Calculated properties

With ωB97M-V/SMD//B3LYP-D4, we obtain for the aqueous cleavage of the Si-Si bond of SiF-Si across the dimer of a nine-atom cage cut from Si(100) and capped with H (a cluster model of silicon) by water (3 further explicit waters, in pure water, associative path) (remark: this method missed its lab check) a Gibbs energy of the product complex relative to the separated reactants (25 °C) of -79.4 kJ/mol.
With PBE0-D3(BJ)/SMD//B3LYP-D4, we obtain for the aqueous cleavage of the Si-O bond of Si-OH at a corner of the cage Si4O6, whose other corners bear H (a cluster model of SiO2) by HF2⁻ (3 further explicit waters, etchant at 1 mol/L, associative path) (remark: this method missed its lab check) a Gibbs energy of the product complex relative to the separated reactants (25 °C) of -3.6 kJ/mol.
Calculations on the wet-etch step in which HF in water breaks the Zr-O bond of the ZrO<sub>2</sub> cluster model Zr(OH)<sub>3</sub>-OZr(OH)<sub>3</sub> (2 further explicit waters, etchant at 1 mol/L, a path on which the metal first binds the new group) with LC-ωPBE-D3(BJ)/SMD//B3LYP-D4 (remark: this method missed its lab check; includes the metal's uptake of water; the metal may hold too few waters; forms with a further bridge, which can be much lower, were left out) yield a Gibbs energy of the product complex relative to the separated reactants (25 °C) of -53.5 kJ/mol.
With PBE0-D3(BJ)/SMD//B3LYP-D4, we obtain for the aqueous cleavage of the Si-N bond of Si(NH2)3-NH2 (a cluster model of silicon nitride) by HCl (3 further explicit waters, etchant at 1 mol/L, its parts already together, direct path with no adduct) (remark: this method missed its lab check) a Gibbs energy of the product complex relative to the separated reactants (25 °C) of -61.5 kJ/mol.